DFT results

V_Ga near the interface of SiO2 on the polar faces of GaN (1.2-Å depth in GaN relative to interface 2, (000-1) (N-polar) GaN face adjoining SiO2, bonded to 4 N atoms) was studied in HISS (remark: one site in one model; includes a wider rearrangement of the stack; not converged with the cell's size; the same calculation in HSE06 missed its lab check), where its defect transition level (+3/+2) above EV of GaN equals 1.20 eV, its defect transition level (+2/+1) above EV of GaN equals 1.96 eV and its defect transition level (+1/0) above EV of GaN equals 1.79 eV.